r2SCAN with HSE06 band edges run on Si2CN4 (Aea2), Ge on C's site, with chemical potentials relative to the elements of -0.37 eV for Ge and 0 eV for C (remark: the host itself is unstable; the chemical potentials are unsure; not converged with the cell's size; not checked against measurements) finished: formation energy with Fermi level at valence band top (charge 0) = 3.64 eV, formation energy with Fermi level at valence band top (charge -1) = 6.43 eV, formation energy with Fermi level at valence band top (charge -2) = 10.44 eV, formation energy with Fermi level in mid gap = 3.54 eV